DFT results

With DFT (PBEsol), we obtain for the (11-20) surface plane of CdYCsBr6 (No. 149) (7.2 Å film) a surface energy of 0.10 J/m2.
With r2SCAN meta-GGA, we obtain for the (010) surface of orthorhombic CoSe2 (Pnnm) (11.4 Å film) a surface energy of 0.36 J/m2.
With BEEF-vdW, we obtain for the (10-10) surface plane of CaSr4Ba7 (No. 164) (17.5 Å film) (remark: doubtful: it includes the strain energy of another functional's geometry) a surface energy of 0.41 J/m2.
Calculations on the (110) surface plane of CuNi4Pt5 (No. 123) (7.6 Å film) with r2SCAN+rVV10 yield a surface energy of 2.57 J/m2.
With DFT (PBEsol), we obtain for the (11-20) surface of RbHS (R3m) (15.5 Å film) (remark: doubtful: this method may have relaxed the cell to another structure than the given one) a surface energy of 0.19 J/m2.
Calculations on the (110) surface plane of Ru5GeSi4 (No. 123) (6.2 Å film) with AM05 (remark: doubtful: it includes the strain energy of another functional's geometry) yield a surface energy of 2.06 J/m2.
With PET-OMAD-S (machine-learned potential), we obtain for the (001) surface plane of VTi2C2 (No. 12) (11.0 Å film) a surface energy of 2.41 J/m2.
With HSE06 hybrid DFT, we obtain for the (010) surface of CuFe2S3 (Pnma) (14.4 Å film) (remark: doubtful: it includes the strain energy of another functional's geometry) a surface energy of 0.11 J/m2.
Calculations on the (110) surface plane of CrPdO4 (No. 109) (8.9 Å film) with HSE06 hybrid DFT (remark: doubtful: it includes the strain energy of another functional's geometry) yield a surface energy of 1.03 J/m2.
With DFT-LDA, we obtain for the (100) surface plane of ZnNa2SiSe4 (No. 82) (13.3 Å film) (remark: doubtful: it includes the strain energy of another functional's geometry) a surface energy of 0.38 J/m2.
Calculations on the (11-20) surface plane of TiNa2TeO6 (No. 148) (5.4 Å film) with r2SCAN+D3(BJ)-ATM yield a surface energy of 1.09 J/m2.
With rev-vdW-DF2, we obtain for the (100) surface of TiMo2Al2 (P4/mbm) (10.1 Å film) (remark: doubtful: it includes the strain energy of another functional's geometry) a surface energy of 2.79 J/m2.
With r2SCAN+SOC, we obtain for the (010) surface plane of AgGeSiP3 (No. 8) (5.6 Å film) (remark: doubtful: it includes the strain energy of another functional's geometry) a surface energy of 0.74 J/m2.
Calculations on the (11-20) surface plane of BeNaSb (No. 194) (8.3 Å film) with SevenNet-l3i5+D3(BJ) (machine-learned potential) yield a surface energy of 0.95 J/m2.
With DFT (PBEsol), we obtain for the (101) surface plane of CsIF (No. 139) (8.5 Å film) a surface energy of 0.13 J/m2.
Calculations on the (001) surface plane of PbCaBa (No. 129) (8.4 Å film) with DFT-LDA yield a surface energy of 0.42 J/m2.